First-principles data

AlCV2 (#194), H_{i} diffusion, highest saddle point along the three-dimensional migration path, H with 1 C in its first coordination shell
functional: DFT (r2SCAN)
minimum H-C distance: 1.16 Å
separation of the hydrogen atom from the closest ideal H-neighboring carbon lattice site: 1.09 Å
site-to-site distance d for the H jump: 3.88 Å

CV (#225), H_{i} diffusion, at the top of the highest barrier on the 3D diffusion pathway, 2 C and 2 V neighboring H
functional: DFT (r2SCAN)
remark: run without spin, though r2SCAN would give the crystal moments
minimum H-C distance: 1.41 Å
minimum H-V distance: 1.69 Å
separation of the hydrogen atom from the closest ideal H-neighboring carbon lattice site: 1.47 Å
site-to-site distance d for the H jump: 1.19 Å